Calculated properties

crystal & symmetry & method & correlation component E$_{coh}$^corr of the cohesive energy [eV atom⁻¹] \\
\hline
LiRbS & P4/nmm & derived from AFQMC on cohesion (with the RPA's size correction) & 1.11 \\